First-principles data

| Formula | Symmetry | Case | Functional | Remark | Surface energy [J/m2] |
|---|---|---|---|---|---|
| yttrium iridium gallium silicide (YIr2GaSi) | P4/nmm, #129 | (100) slab, t_film = 10.2 Å | DFT-LDA | doubtful: it includes the strain energy of another functional's geometry | 1.96 |
| GaAl2P2Sb | Cm | (010) surface, 4.0 Å film | r2SCAN meta-GGA | - | 0.62 |
| (010)-oriented lithium monoarsenide surface | P2_1/c, #14 | t_film = 10.5 Å | DFT (PBEsol) | - | 0.69 |
| (10-10)-oriented SnPbPo2 surface | R-3m, #166 | t_film = 8.0 Å | r2SCAN+SOC | doubtful: it includes the strain energy of another functional's geometry | 0.24 |
| Co-Pt-Cu compound CoPtCu | I4mm, #107 | (100) slab, t_film = 10.6 Å | HSE06 hybrid DFT | doubtful: it includes the strain energy of another functional's geometry | 1.95 |
| Cu2ZnSnSeTe3 | Cm | (010) surface, 12.7 Å film | DFT-LDA | doubtful: it includes the strain energy of another functional's geometry | 0.62 |
| Cu3Ge | Pm-3m | (111) surface, 14.8 Å film | HSE06 hybrid DFT | doubtful: it includes the strain energy of another functional's geometry | 0.92 |
| Nb-Pd compound NbPd | C2/m, #12 | (100) slab, t_film = 4.5 Å | r2SCAN+SOC | - | 1.85 |
| NbRh5 | Cmmm | (100) surface, 5.7 Å film | HSE06 hybrid DFT | doubtful: it includes the strain energy of another functional's geometry | 2.91 |
| InAu2Sb | R-3m | (11-20) surface, 10.4 Å film | HSE06 hybrid DFT | doubtful: it includes the strain energy of another functional's geometry | 0.57 |
| KRhSe2 | R3m | (11-20) surface, 7.7 Å film | WC | doubtful: it includes the strain energy of another functional's geometry | 0.75 |
| Mg3Pd2In | P4/mmm | (110) surface, 6.6 Å film | MACE-MPA-0 (machine-learned potential) | - | 0.86 |
| La-Pd-Cu-Sn compound LaPdCuSn2 | P4/nmm, #129 | (100) slab, t_film = 4.5 Å | HISS | doubtful: it includes the strain energy of another functional's geometry | 1.08 |
| vanadium germanide (VGe) | P2_13, #198 | (001) slab, t_film = 4.8 Å | rMS-RPBEl | doubtful: it includes the strain energy of another functional's geometry | 1.62 |
| (001)-oriented nickel monoboride surface | Pnma, #62 | t_film = 11.8 Å | DFT (PBEsol) | - | 2.26 |
| Au-Cu compound Au5Cu | Amm2, #38 | (010) slab, t_film = 8.5 Å | EAM (force field) | - | 1.19 |
| potassium lithium arsenide (KLi2As) | Pmmn, #59 | (010) slab, t_film = 9.9 Å | r2SCAN meta-GGA | - | 0.43 |
| Li4CuNCl2 | Immm | (100) surface, 3.6 Å film | r2SCAN meta-GGA | - | 0.73 |
| Ca2Cu3Zn | P63/mmc | (10-10) surface, 13.8 Å film | SOGGA | doubtful: it includes the strain energy of another functional's geometry | 0.83 |
| (100)-oriented SnBe2SiP4 surface | I-4, #82 | t_film = 13.1 Å | PET-OMat-S+D3(BJ) (machine-learned potential) | - | 1.35 |
| BaYNO | Pca21 | (110) surface, 10.9 Å film | HISS | doubtful: it includes the strain energy of another functional's geometry | 0.70 |
| (100)-oriented GaIn2Te2Se surface | I4mm, #107 | t_film = 4.2 Å | DFT (PBEsol) | - | 0.26 |
| cesium gold phosphide (CsAu2P) | Cmcm, #63 | (110) slab, t_film = 8.7 Å | MACE-MPA-0 (machine-learned potential) | - | 0.42 |
| molybdenum ruthenium telluride (Mo2RuTe4) | P-1, #2 | (010) slab, t_film = 13.9 Å | LAK | doubtful: it includes the strain energy of another functional's geometry | 0.20 |